Simulation summary

Si, rhodium in an interstitial position (Rh_i), charge 0, spin 1/2, about C2v symmetry, nucleus: Si with 4 Si at 2.32 to 2.40 Å and 1 Rh at 2.41 Å, 2.41 Å from the atom with the most spin, mean of 2 alike by DD-PBE0 on HSE06 geometries (remark: sensitive to the k-mesh) => site spin magnetisation (Voronoi-cell integration) 0.058 electrons